{"compound": "abstraction GeH₄(g) + O(g) → GeH₃(g) + OH(g)", "method": "transition-state theory with Eckart tunneling on ωB97M-V//ωB97X-D3(BJ)", "decadic logarithm of the fraction of reactive collisions in the infinite-pressure limit at 100 °C": -1.4, "decadic logarithm of the fraction of reactive collisions in the infinite-pressure limit at 200 °C": -1.4, "decadic logarithm of the fraction of reactive collisions in the infinite-pressure limit at 300 °C": -1.3, "decadic logarithm of the fraction of reactive collisions in the infinite-pressure limit at 400 °C": -1.3}